First-principles data

Calculations on the band of the C-H stretch of CH bonded to two C and Hf (10 modes per cell) at the reacting site after the step O-H* + HfCp2Cl2 → O-Hf(C5H5)2Cl* + HCl on alpha-cristobalite SiO₂ (101) surface carrying 4.9 × 10¹⁴ single silanols/cm² (A_cell = 1.6 nm²) with DFT-PBEsol (remark: such values missed their lab check in r2SCAN+rVV10; the product may have lower forms) yield an intensity-weighted band centre (harmonic) of 3138 cm^-1.